DFT results

- monoclinic CuS3ScSn (space group P21/m): HSE06 mean atomic volume 20 Å³/atom
- orthorhombic Be2SnTe5Zn2 (space group Imm2): r²SCAN formation enthalpy -0.4 eV per atom
- tetragonal AlO4P (space group I-4): MACE-MPA-0 (machine-learned potential) arithmetic mean of the Voigt and Reuss shear moduli 23.58 GPa, Young's modulus (Voigt–Reuss–Hill average) 52.63 GPa, C11 74.71 GPa, C12 -27.56 GPa, C13 14.13 GPa, C33 62.33 GPa [measured: AlO4P (berlinite, P3121): shear modulus = 33 GPa (298 K, isotropic average, constant electric field)]
- orthorhombic AsB5N3P (space group Imm2), under biaxial strain of +3% in the (100) plane: r²SCAN longest As–neighbour distance in the first coordination sphere 2.004 Å, perpendicular strain ε⊥ along the (100) normal -0.887 %
- Ni2Cd3 (space group P-3m1): HSE03 (remark: without LO-TO splitting) highest optical phonon frequency at Γ 202 cm-1
- tetragonal ordered BaS0.25Se0.75 (space group P4/mmm): HSE03 Debye temperature ΘD from the average sound velocity 221.7 K
- BaCaMo2N2 (space group P-4m2): HISS calculated bandgap energy 0.0 eV
- tetragonal Pt5SeZn (space group P4/mmm): r2SCAN+rVV10 calculated bandgap energy 0.0 eV
- monoclinic Li2SiTe3 (space group Cc): DD-r2SCANH+SOC calculated bandgap energy 2.5 eV
- tetragonal Ag2CdSiTe4 (space group I-42m): r2SCAN0 calculated bandgap energy 1.9 eV
- monoclinic Ba3S8Sn2Sr (space group C2): HISS calculated bandgap energy 4.2 eV
- tetragonal Au3TaZn2 (space group P4/mmm): HSEsol N(E) within ~0.2 eV of EF 0.313 states/eV per atom
- tetragonal AgGaY2 (space group P4/mmm): HISS N(E) within ~0.2 eV of EF 0.481 states/eV per atom, average Fermi velocity 5.127 10⁵ m/s
- orthorhombic AgInSn8 (space group C222): HSE06 N(E) within ~0.2 eV of EF 0.431 states/eV per atom
- orthorhombic Ge2Sc (space group Cmcm), (001) in-plane biaxial strain of +2%, no out-of-plane cell relaxation: mBEEF (remark: doubtful: the cell isn't fully relaxed) N(E) within ~0.2 eV of EF 0.406 states/eV per atom, energy difference ΔE with respect to the unstrained lattice 9.557 meV atom⁻¹, mean in-plane stress (negative in compression) 3.501 GPa
- tetragonal Bi4KRb3Sr4 (space group I4mm), under biaxial strain of +3.6% in the (001) plane: MN15 calculated bandgap energy 1.7 eV